First-principles data

When an O atom (bonded to 1 In, 1 Ga and 1 Zn; 3.77 Å from the defect) at an O vacancy holding one H (charge -1; as H on metal; the missing O was bonded to 3 In; nearest metals In at 1.7 Å, In at 1.7 Å, In at 2.2 Å, Zn at 3.1 Å and Zn at 3.3 Å) in low-density a-InGaZnO4 model with ρ = 4.75 g·cm⁻³ is calculated with HSE06 on r2SCAN geometries (remark: such values missed their lab check; a learned potential made the glass; it may ionize in a larger cell; metals trap two of the electrons, and in HSE06 such forms are almost never as stable as charge +1), the NQCC C_Q for ¹⁷O is 6.15 MHz.

We ran DD-r2SCAN on a Hf–Sc defect pair (Hf_Al–Sc_Al) in wurtzite AlN (in its lowest form at each charge) (remark: not checked against measurements) and found that its relaxation volume of the defect with charge 0 is 16.7 Å^3, its slope of the defect formation energy versus biaxial strain in the (001) plane (tensile positive) for charge state 0 is -385 meV/%, its strain derivative of the defect formation energy for uniaxial stress along [100] (tensile strain positive), charge state 0, minimum over defect orientations is -151 meV/% and its highest slope of formation energy vs. tensile strain among defect orientations, uniaxial stress along [100], charge 0 is -118 meV/%.

When an In atom (bonded to 5 O; 2.68 Å from the defect) at interstitial H (charge -1; as a hydroxyl; nearest metals In at 2.7 Å, In at 2.7 Å, In at 2.7 Å, In at 2.8 Å and Ga at 3.1 Å) in amorphous In-Ga-Zn-O (In:Ga:Zn = 3:1:1) is calculated with LAK on r2SCAN geometries (remark: such values missed their lab check, which had only other elements; a learned potential made the glass; metals trap two of the electrons, and in HSE06 such forms are almost never as stable as charge +1; includes a lasting rearrangement of the glass), the ¹¹⁵In NQCC (C_Q) is 263 MHz.

We ran HSE06 on a Ti–N defect pair (Ti_Hf–N_i) in baddeleyite-type HfO2 (net spin 1 μB at charge +2 and 0 μB at charge +1) (remark: a lower electronic state was found; such values missed their lab check) and found that its emission FWHM at 0 K for electron capture in charge state +2 is 0.44 eV.

When heavily zinc-doped InAlP2 (P-4m2) with 12.5% indium-site substitution (1.4×10²¹ cm⁻³) (ordered alloy, periodic array of neutral dopants, at the undoped r2SCAN lattice, no spin-orbit coupling) is calculated with LAK on r2SCAN geometries (remark: the same calculation in HSE06 missed its lab check), the calculated hole-induced band gap change in the pristine host (jellium model, equal carrier density) is 0.048 eV, the hole optical effective mass (undoped host, same hole concentration, jellium background) is 0.740 m0 and the unscreened plasma energy of the pristine host with as many holes and a uniform compensating background charge is 1.59 eV.

We ran ωB97X-D3(BJ) on gas-phase ligand exchange between RuH2(O)F2 and SiH4 to form RuH3(O)F and SiH3F and found that its reacting Si-H bond distance in reactant 2 is 1.48 Å, its Mayer bond index for the Si-H bond that reacts in the second reactant is 0.96 and its Hirshfeld atomic charge q(Si) in the second reactant is 0.29 e.

When CH3CHI on CO-precovered Ir(111) (7.8 CO/nm²) (1.03 nm² cell) is calculated with rev-vdW-DF2 (remark: this method missed its lab check on clean surfaces; the layer rearranges into a higher form than its reference, and a lower one may exist; an adsorbed state may be short-lived), the formation energy (gas-phase references: CH4, HI, H2) is 1.17 eV.

When a Be–O defect pair (Be_Si–O_i) in 4H-SiC (4H polytype, charge 0, Cs symmetry, local vibrational mode: the highest of 2, shared by the defect's Be and O) is calculated with HSE06 at r2SCAN's lattice, the vibrational wavenumber in the harmonic approximation using a cell with 96 sites and a single k point is 1112 cm⁻¹.